Computed values

| crystal | symmetry | method | enthalpy of formation [eV per atom] |
|---|---|---|---|
| ZrTiMn2Cu8Ga4 | I4/mmm | PET-OMat-S (machine-learned potential) | -0.15 |